Simulation summary

Calculations on La3Au2O [C2/c] with DFT-r2SCAN yield a reflectivity at 450 nm of 34 %, a reflectivity at 550 nm of 48 %, a reflectivity at 633 nm of 56 % and a reflectivity at 650 nm of 56 %. Calculations on Zr5Pb3Te [P63/mcm] with DFT-r2SCAN yield a reflectivity at 450 nm of 47 %, a reflectivity at 550 nm of 43 %, a reflectivity at 633 nm of 48 % and a reflectivity at 650 nm of 50 %. Calculations on Ga$_{8}$Mo$_{2}$W [C2/m] with DFT-r2SCAN yield a reflectivity at 450 nm of 52 %, a reflectivity at 550 nm of 52 %, a reflectivity at 633 nm of 51 % and a reflectivity at 650 nm of 50 %. Calculations on ZnPdCa$_{3}$ [P2$_{1}$/m] with DFT-r2SCAN yield a reflectivity at 450 nm of 50 %, a reflectivity at 550 nm of 63 %, a reflectivity at 633 nm of 68 % and a reflectivity at 650 nm of 68 %. With DFT-r2SCAN, we obtain for SrPd3S4 [Pm-3n] a reflectivity at 450 nm of 42 %, a reflectivity at 550 nm of 40 %, a reflectivity at 633 nm of 44 % and a reflectivity at 650 nm of 46 %. Calculations on Pd$_{2}$NbHf$_{3}$ [P4/mmm] with DFT-r2SCAN yield a reflectivity at 450 nm of 42 %, a reflectivity at 550 nm of 57 %, a reflectivity at 633 nm of 64 % and a reflectivity at 650 nm of 66 %. Calculations on ordered Ga$_{0.875}$Al$_{0.125}$ [Fm$\bar{3}$m] with DFT-r2SCAN yield a reflectivity at 450 nm of 94 %, a reflectivity at 550 nm of 95 %, a reflectivity at 633 nm of 94 % and a reflectivity at 650 nm of 94 %. Calculations on InAuPtLa [F$\bar{4}$3m] with DFT-r2SCAN yield a reflectivity at 450 nm of 36 %, a reflectivity at 550 nm of 53 %, a reflectivity at 633 nm of 71 % and a reflectivity at 650 nm of 74 %.